DFT results

Within r²SCAN, Gd4O9Pd2Rb2 (C2/m) is found to have an enthalpy of formation of -2.57 eV/atom. Within HSE06, FeNiO4V (Imma) is found to have an enthalpy of formation of -2.10 eV/atom. Within r²SCAN, H4K2Mg (I4/mmm) is found to have a mass density of 1.29 g cm⁻³, a decomposition energy (negative if stable) of 178 meV/atom and a crystal binding energy relative to isolated atoms of 2.00 eV/atom. Within r²SCAN, HfPtSn (F-43m) (no spin) is found to have a mass density of 12.80 g cm⁻³ and a crystal binding energy relative to isolated atoms of 6.19 eV/atom. Within r²SCAN, CuGaS3Zn (C222) is found to have a total magnetic moment per atom of 0.00 μ_B/atom. Within DD-r2SCANH with spin-orbit coupling, B3KO14Pb3S2 (P3) is found to have a bandgap difference (lowest direct − fundamental, DD-r2SCANH) of 0.29 eV. Within r2SCAN+U, chromium oxide trifluoride (CrOF3) (Cm) is found to have a mean atomic volume of 16.6 A^3/atom. K2NiF5 (P4/mmm) was studied in r2SCAN+U, where its computed direct gap Eg^dir equals 1.80 eV.